scalar-relativistic r2SCAN run on an isolated pair of neutral N and Te atoms, lowest electronic state found, classical scattering by the repulsive part of the potential, N striking Te at rest, by laboratory energy (remark: not checked against measurements) finished: S_n at 111 eV = 61.4 eV Å², S_n at 333 eV = 106 eV Å², S_n at 1110 eV = 169 eV Å², S_n at 3329 eV = 225 eV Å²
r2SCAN+rVV10 run on a-HfO2 with an OH site density of 6.7 sites/nm², reaction [C2H3O2]* + HfCl4 → Cl* + [C2H3O2]HfCl3* at a full inhibitor layer of acetic acid (bound by AcOH + OH* → C2H3O2* + H2O; 6.7 per nm²), less one molecule per cell,, supercell area of 1.19 nm² (remark: an unconfirmed saddle; one patch of a glass that a learned potential made) finished: net Bader charge of the reacting O atom at the TS = -1.31 e, net Bader charge of the reacting Cl atom at the TS = -0.66 e
r2SCAN on HSE06 geometries run on α-quartz silicon(IV) oxide (P3_221), O–C defect pair (O(i)–C(Si)), charge +1, spin 1/2, about C1 symmetry, nucleus: Si with 4 O at 1.60 to 1.61 Å, 3.51 Å from the atom with the most spin finished: site spin magnetisation (Voronoi-cell integration) = 0.000 electrons
r2SCAN on r2SCAN+rVV10 geometries run on bare amorphous InGaZnO4 substrate, C atom (bonded to 2 H and C, and to Zn of the surface) of intact adsorbed GaEt3, θ = 0.86 nm⁻² (remark: one small patch, and a learned potential made the glass; partly dissociated, with a bond stretched by over 18%; at best metastable, as a reacted form is lower) finished: net Bader charge of the carbon atom in the ground state = -0.36 e, Bader atomic charge q(C) in the core-hole final state, hole charge counted = -1.14 e, Bader electrons gained by the adsorbate upon core-hole creation (overestimates the charge transfer) = 0.33